Calculated properties

Crystal, Symmetry, Case, measured, Theory, Remark, Result
TlH4F5, "I4_1/a, No. 88", -, -, r2SCAN+rVV10, -, E_f -1.8 eV per atom
TlZnP3O9, P-6c2, -, -, r²SCAN, -, self-trapped hole (STH) binding energy 0.81 eV; hole polaron level depth (ε_pol − E_VBM) 2.10 eV
NaGe2N3, "Cmc2_1, No. 36", -, -, r²SCAN, -, magnetization M 0.0 Bohr magnetons per atom
Th2CN, "I4_1/amd, No. 141", (101)-oriented surface, -, r²SCAN, -, surface energy per unit area 1.3 J m-2
δ-TaN, Fm-3m, -, "density 15.6 g/cm³ (δ, fcc); TaN (hexagonal, P-62m): cohesive energy 7.8 eV per atom (atomization enthalpy at 298 K, thermochemical cycle)", r2SCAN+rVV10, -, ρ 15.34 g cm⁻³; energy relative to the most stable decomposition products 384 meV/atom; cohesive energy of the solid 7.61 eV per atom; Fermi-level density of states 0.36 per eV per atom
Zr4Al3C6, P-6m2, -, -, r²SCAN, -, E_f -0.6 eV per atom
"Si: silicon with 3 Au added and 1 Si removed, in charge state −1, structure 5a6a8e", -, -, -, PBEsol, -, net change in energy since the start -0.39 eV
ThCo2GaGe, I4mm, (001) surface, -, RPBE, -, DFT (RPBE) adsorption energy for H* -0.36 eV
Zr2Au, "I4/mmm, No. 139", (001)-oriented surface, -, r2SCAN+rVV10, -, work function φ 4.6 eV
Zr6Au2O, "Fm-3m, No. 225", -, -, r²SCAN, -, ρ 9.24 g cm⁻³; energy relative to the most stable decomposition products 140 meV/atom; cohesive energy of the solid 5.70 eV per atom; Fermi-level density of states 0.84 per eV per atom
Tb2Mg3Ni2, "Cmmm, No. 65", -, -, r²SCAN, -, E_f -0.3 eV per atom
−2% strained Pd(111) at 300 °C, -, -, -, RPBE, -, lowest second-layer exchange energy 0.00 eV; E_ads(CO) -1.58 eV
"GaP, doped with 10^17.7 cm⁻³ Be, grown at 900 °C with anion share 0.45 and 10^−2 bar of hydrogen, annealed at 500 °C", -, -, -, r2SCAN, "in holes, at the solubility limit", log10 of the maximum achievable doping in cm⁻³ 20.14
gallium antimonate (GaSbO4), "Cmmm, No. 65", (100)-oriented surface, -, r2SCAN+rVV10, -, surface energy per unit area 0.9 J m-2
KAc2Te3, "P-3m1, No. 164", -, -, r²SCAN, -, V/N 40 Å^3/atom
NbRuP, "Pnma, No. 62", (210)-oriented surface, -, "PET-MAD (on structures that it relaxed, not DFT)", -, "dissociative adsorption barrier of gas-phase N2 (MLIP, on MLIP-relaxed structures) 0.87 eV; ΔE‡(N2* dissociation, MLIP//MLIP) 1.51 eV"